First-principles data

Formula & Symmetry & Case & Method & Result \\
\hline
1T-TiTe$_{2}$ & #164 & - & PBE+D3(BJ) & electronic DOS in a window of about ±0.2 eV centered on the Fermi energy 0.475 states/eV per atom; average band velocity magnitude at E$_{F}$ 4.594 10⁵ m/s; Voigt–Reuss–Hill shear modulus 27.67 GPa; Young's modulus (Voigt–Reuss–Hill average) 68.05 GPa; second-order elastic constant C$_{11}$ 89.27 GPa; second-order elastic constant C$_{12}$ 24.04 GPa \\
orthorhombic ordered Zr$_{0.5}$Ti$_{0.5}$Si & #26 & +2% uniaxial deformation along [001] & TPSS & electronic DOS in a window of about ±0.2 eV centered on the Fermi energy 0.311 states/eV per atom \\
Fe6PtNi & P-6m2 & - & DFT-PBEsol & average volume per atom 10.8 A^3/atom \\
cubic Ba$_{2}$LaSbS$_{6}$ & #225 & - & DFT (LDA) & average volume per atom 26.5 A^3/atom \\